crystal; symmetry; system; method; remark; result; experiment
Ca2Ru3O8; No. 1; F-for-O substitution (F_O) (site 7 of 8), 1 in 16; SevenNet-0 (machine-learned potential); -; substitution energy -1.05 eV; -
Cr5Al8; R3m; -; DFT-LDA; doubtful: it includes the strain energy of another functional's geometry; formation energy 0.04 eV/atom; formation enthalpy = -197 kJ/mol (γ2)